First-principles data

r2SCAN+rVV10 run on the 180° domain wall on (11-20) in R3c LiNbO3, the Y wall, at -3% biaxial strain across the polar axis finished: mean bond length dav of Li away from the domain wall = 2.073 Å, mean bond length dav of Nb away from the domain wall = 1.995 Å, lav(Li), domain wall = 2.080 Å, lav(Nb), domain wall = 1.983 Å, average Li bond length at the saddle point of domain-wall motion = 2.043 Å, average Nb bond length at the saddle point of domain-wall motion = 1.982 Å